## ZrGa2Al (space group P4/mmm), (221) surface
DFT (r2SCAN) results
surface energy: 1.05 J/m2

## CuBi2YO4Cl2 (space group I-4m2)
hybrid DFT (HSE06) results
volume: 17.3 Å³/atom